DFT results

DFT-r2SCAN run on MgAlSi4 (space group P2/m) (remark: doubtful) finished: DOS within ~0.4 eV of EF = 0.221 states/eV per atom, ΔH_mix relative to MgSi2 (R-3m) and AlSi2 (R-3m) = 11.89 meV/atom
DFT-r2SCAN run on ScTaCo2 (space group P4/mmm), neutral hydrogen in an interstitial position, supercell size: 32 atoms finished: DOS within ~0.4 eV of EF = 0.487 states/eV per atom, DOS spin polarization near EF = 70.55 %, total magnetic moment per cell = 17.02 Bohr magnetons, maximum site-projected spin moment = 1.415 Bohr magnetons
r2SCAN+D3(BJ) run on fluorite-type LaH2, neutral hydrogen-site vacancy, supercell size: 48 atoms finished: DOS within ~0.4 eV of EF = 0.333 states/eV per atom
DFT-PBEsol run on LaCoAl4 (space group Pmma) finished: DOS within ~0.4 eV of EF = 0.299 states/eV per atom
DFT-PBEsol run on SrAg2Ge2 (space group I4/mmm), neutral silver antisite on the strontium site, supercell size: 25 atoms finished: DOS within ~0.4 eV of EF = 0.354 states/eV per atom
DFT-r2SCAN run on ordered AlP0.5As0.5 (space group R-3m), neutral aluminum antisite on the phosphorus site, supercell size: 52 atoms finished: DOS within ~0.4 eV of EF = 0.262 states/eV per atom
optB86b-vdW run on Si5C3Ge2 (space group Cm), gallium dopant on a silicon site (site 5 of 5), dopant: Ga, 20% finished: DOS within ~0.4 eV of EF = 0.110 states/eV per atom
DFT-PBEsol run on Ge5C3 (space group Cm), arsenic dopant on a carbon site (site 2 of 3), dopant: As, 11.1% finished: DOS within ~0.4 eV of EF = 0.175 states/eV per atom
LAK run on Pt2CuAl6 (space group P-3m1), neutral copper self-interstitial, supercell size: 36 atoms (remark: doubtful) finished: DOS within ~0.4 eV of EF = 0.293 states/eV per atom
DFT-PBE run on palladosilicide (Pd2Si) finished: DOS within ~0.4 eV of EF = 0.224 states/eV per atom
rev-vdW-DF2 run on PbSnZnSe3 (space group P3m1) finished: DOS within ~0.4 eV of EF = 0.095 states/eV per atom
DFT-r2SCAN run on CoNi3Si8 (space group Cmmm), neutral nitrogen in an interstitial position, supercell size: 24 atoms finished: DOS within ~0.4 eV of EF = 0.167 states/eV per atom